double perovskite CaHe2ZrF6, (110) slab, 6.0 Å thick film / r²SCAN / surface energy: 0.51 J/m²
TlCdFBr2 [P21/m], two-dimensional structure, layer number N = 1 / r2SCAN+rVV10 / mean distance to the nearest neighbour: 2.514 Å / height between the outermost atoms: 4.590 Å / lattice constant a: 3.960 Å / lattice constant b: 9.720 Å
Co2Pd5Ni4 [P2/m], Al substituting for Co, 1 in 6 / GGA-PBEsol / lattice constant a: 6.599 Å / lattice constant b: 2.606 Å / lattice constant c: 8.156 Å / mean distance from the doped site to its 11 nearest neighbours: 2.484 Å / change in volume per atom: 0.467 %
Sc6AlN7 [C2/m], neutral scandium vacancy (site 3 of 3), supercell size: 42 atoms, reference: pure elements / PET-OMAD-S+D3(BJ) (machine-learned potential) / formation energy: 9.88 eV
Pd2PtCu2 [Pm] / EAM (force field) / bulk modulus: 173 GPa
Cs3KAg4F12 [P422] / LAK / density of states within about 0.4 eV of the Fermi level: 0.262 states/eV per atom
Y6BiSb2O6 [Fmmm] / MACE-MPA-0 (machine-learned potential) / volume: 20.0 Å³ per atom
RhPt2Ga2 [P-3m1], (11-20) surface, 8.2 Å film / mTASK / calculated band gap: 0.00 eV
PtSn2 [P21/c] / PET-OMat-S (machine-learned potential) / formation energy: -0.43 eV per atom
CrPd5Te [P4/mmm], substitutional sulfur on the tellurium site, 1 of 4 replaced / r²SCAN (remark: not the ground state) / substitution energy: 0.53 eV
InS [Pnnm], Hg substituting for In, 1 in 16 / HSE (remark: doubtful: it includes the strain energy of another functional's geometry) / substitution energy: 2.24 eV
MnPdGa2 [P4/mmm] / r²SCAN / calculated band gap: 0.00 eV